Calculated properties

r2SCAN meta-GGA run on intermetallic Mn₃FeCo₄ [#123] finished: R at λ = 450 nm = 53 %, R at λ = 550 nm = 50 %, R at λ = 633 nm = 52 %, R at λ = 650 nm = 51 %
r2SCAN meta-GGA run on intermetallic FeCo₂Ir [#123] finished: R at λ = 450 nm = 56 %, R at λ = 550 nm = 53 %, R at λ = 633 nm = 59 %, R at λ = 650 nm = 59 %